Computed values

Within r²SCAN, tetragonal Mg₄In₅Sn (space group P4/mmm) is found to have a (ρλ)_max (worst transport axis) of 11.7 ×10⁻¹⁶ Ω m².
orthorhombic C₁₂H₁₂NaO₁₂Y (space group C222₁) was studied in r2SCAN+rVV10, where its pressure coefficient of the band gap dE_g/dP equals -106 meV/GPa, its theoretical band-gap deformation potential dE_g/d ln V equals 3.84 eV, its theoretical derivative of the smallest direct gap with respect to ln V equals 3.84 eV and its inverse volume compressibility equals 36.4 GPa.
orthorhombic SrPt₅Si₃ (space group Cmcm) was studied in r²SCAN, where its Pt 5d PDOS per atom integrated over occupied states equals 9.0, its DOS-weighted average of E − EF over occupied Pt 5d states equals -4.01 eV, its Si 3p PDOS per atom integrated over occupied states equals 2.9 and its DOS-weighted average of E − EF over occupied Si 3p states equals -4.50 eV.
monoclinic Mg₂FeNb₂O₈ (space group C2/c) was studied in HSE, where its theoretical electronic band gap equals 2.67 eV.